Computed values

We ran scalar-relativistic ωB97M-V on a single gas-phase pair of neutral Re and Tl atoms (lowest electronic state found, classical scattering by the repulsive part of the potential, by centre-of-mass energy) (remark: not checked against measurements) and found that its σ<sub>m</sub> at 100 eV is 5.96 Å², its σ<sub>m</sub> at 300 eV is 3.88 Å², its σ<sub>m</sub> at 1000 eV is 2.29 Å² and its σ<sub>m</sub> at 3000 eV is 1.34 Å².